DFT results

zinc-blende GaAs in F-43m, Ti on Ga's site, charge 0, spin 1/2, about D2d symmetry, nucleus: As with 4 Ga at 2.45 to 2.46 Å, 6.18 Å from the atom with the most spin, mean of 4 alike
functional: DD-PBE0 on HSE06 geometries
remark: the isotropic part lacks core polarization
isotropic part of the ⁷⁵As hyperfine interaction: -1.88 MHz
b(⁷⁵As) (anisotropic hf term, A∥ = a + 2b): -0.77 MHz